Calculated properties

[GGA-PBEsol] Pd4Pt4Zn3 (Cm): average DOS within approximately ±0.4 eV of the Fermi level = 0.797 states/eV per atom, excess enthalpy over a mechanical mixture of C2/m Pd8Zn3 and C2/m Pt8Zn3 = -11.38 meV atom⁻¹
[HISS] PtIr3 (P4/mmm), substitutional palladium on the platinum site (Pd_Pt), sublattice concentration 1/8: average DOS within approximately ±0.4 eV of the Fermi level = 0.772 states/eV per atom
[HSE06] PbLa3C (R-3m), substitutional aluminum on the lead site (Al_Pb), sublattice concentration 1/7: average DOS within approximately ±0.4 eV of the Fermi level = 0.393 states/eV per atom
[SCAN] Ga16TaTe15 (P3m1): average DOS within approximately ±0.4 eV of the Fermi level = 0.160 states/eV per atom
[MGGAC] Ca2RuRh3Si4 (P-4m2), Au substituting for Rh (site 2 of 3), 1 in 12: average DOS within approximately ±0.4 eV of the Fermi level = 0.380 states/eV per atom
[GGA-PBEsol] W2V6TiTa3 (R3m): average DOS within approximately ±0.4 eV of the Fermi level = 1.060 states/eV per atom, highest Γ-point phonon frequency of the simulation cell = 394.6 cm^-1, excess enthalpy over a mechanical mixture of R-3m Ta2V3W and R-3m Ti2V3W = -0.563 meV atom⁻¹
[r²SCAN] ScZr4 (C2/m), neutral Sc-on-Zr antisite, 30-atom cell: average DOS within approximately ±0.4 eV of the Fermi level = 1.377 states/eV per atom
[r²SCAN+SOC] Ga2Rh2Ge (P-3m1): average DOS within approximately ±0.4 eV of the Fermi level = 0.481 states/eV per atom
[HSE06] PtSn2TiSe8 (P2/m), neutral selenium vacancy defect (v_Se) (next to 2 Sn and 1 Ti), periodic cell with 24 atoms: average DOS within approximately ±0.4 eV of the Fermi level = 0.115 states/eV per atom
[r²SCAN] Pt2LaMgCa (F222): average DOS within approximately ±0.4 eV of the Fermi level = 0.523 states/eV per atom, excess enthalpy over a mechanical mixture of I4/mmm Mg2LaPt2 and I4/mmm Ca2LaPt2 = 12.85 meV atom⁻¹
[rev-vdW-DF2] In2Sb3GaTe9 (Cm): average DOS within approximately ±0.4 eV of the Fermi level = 0.338 states/eV per atom
[GGA-PBEsol] Al6CoSi2 (P-62m), substitutional germanium on the silicon site (Ge_Si), doped with 16.7% germanium: average DOS within approximately ±0.4 eV of the Fermi level = 0.262 states/eV per atom
[r²SCAN] Cr3MoV4 (Pmmm), substitutional cobalt on the chromium site (Co_Cr) (14-fold site), sublattice concentration 1/12: average DOS within approximately ±0.4 eV of the Fermi level = 0.833 states/eV per atom
[HISS] hexagonal magnesium diboride: average DOS within approximately ±0.4 eV of the Fermi level = 0.150 states/eV per atom
[optPBE-vdW] PbSn2HgTe4 (P2/m), In substituting for Sn (site 2 of 2), 25% In: average DOS within approximately ±0.4 eV of the Fermi level = 0.402 states/eV per atom
[r²SCAN] Ti3Ta5Si8 (Cm): average DOS within approximately ±0.4 eV of the Fermi level = 0.479 states/eV per atom, excess enthalpy over a mechanical mixture of Pnma TiSi and Pnma TaSi = -21.48 meV atom⁻¹
[HSE06] MoIr2Co (Cmcm), Ni substituting for Co, 1 in 8: average DOS within approximately ±0.4 eV of the Fermi level = 0.614 states/eV per atom
[HSEsol] Zn2AuPt3 (P4/mmm): average DOS within approximately ±0.4 eV of the Fermi level = 0.258 states/eV per atom
[HSEsol] MAX-phase niobium gallium carbide, substitutional chlorine on the carbon site (Cl_C), sublattice concentration 1/8: average DOS within approximately ±0.4 eV of the Fermi level = 0.348 states/eV per atom
[r²SCAN] SnTi3 (Pm-3m), substitutional calcium on the tin site (Ca_Sn), sublattice concentration 1/8: average DOS within approximately ±0.4 eV of the Fermi level = 1.287 states/eV per atom
[GGA-PBEsol] ordered Sn0.125Ge0.875 (Pm), neutral germanium vacancy defect (v_Ge) (site 11 of 14), periodic cell with 32 atoms: average DOS within approximately ±0.4 eV of the Fermi level = 0.209 states/eV per atom
[TM] Rh6BaGe4 (P-6m2): average DOS within approximately ±0.4 eV of the Fermi level = 0.429 states/eV per atom
[LDA] CuAl2-type dichromium boride, substitutional chlorine on the boron site (Cl_B), doped with 12.5% chlorine: average DOS within approximately ±0.4 eV of the Fermi level = 0.834 states/eV per atom
[GGA-PBEsol] dicobalt boride (I4/mcm), substitutional rhenium on the cobalt site (Re_Co), sublattice concentration 1/16: average DOS within approximately ±0.4 eV of the Fermi level = 1.011 states/eV per atom, spin polarization near the Fermi level = -39.81 %, total magnetic moment per cell = 11.9 Bohr magnetons, largest atomic spin magnetic moment = 1.320 Bohr magnetons
[GGA-PBEsol] AlAgRuTi (I-4m2), neutral ruthenium-on-silver antisite defect (Ru_Ag), periodic cell with 36 atoms: average DOS within approximately ±0.4 eV of the Fermi level = 0.562 states/eV per atom
[r²SCAN] MoW4NbC6 (P-6m2): average DOS within approximately ±0.4 eV of the Fermi level = 0.263 states/eV per atom
[r²SCAN] Cu2GaAl3 (P-4m2), Co substituting for Cu, 1 in 8: average DOS within approximately ±0.4 eV of the Fermi level = 0.327 states/eV per atom
[r²SCAN] V3MoSe8 (Pm): average DOS within approximately ±0.4 eV of the Fermi level = 0.279 states/eV per atom, spin polarization near the Fermi level = -14.31 %, largest atomic spin magnetic moment = 1.105 Bohr magnetons
[GGA-PBEsol] VSnS4 (Imma), neutral Sn vacancy, 36-atom cell: average DOS within approximately ±0.4 eV of the Fermi level = 0.476 states/eV per atom, spin polarization near the Fermi level = 15.38 %, total magnetic moment per cell = 1.308 Bohr magnetons, largest atomic spin magnetic moment = 0.591 Bohr magnetons
[mBEEF] ZnSrSi (P6_3/mmc) (remark: doubtful: the average over energy may be far from the value at the Fermi level itself, and can even change the other way): average DOS within approximately ±0.4 eV of the Fermi level = 0.198 states/eV per atom
[optB88-vdW] YPd4Ga8 (I4/mmm), Sn substituting for Ga (14-fold site), 3.12% Sn: average DOS within approximately ±0.4 eV of the Fermi level = 0.343 states/eV per atom
[r²SCAN] Ir2RuWO8 (Cmm2): average DOS within approximately ±0.4 eV of the Fermi level = 0.446 states/eV per atom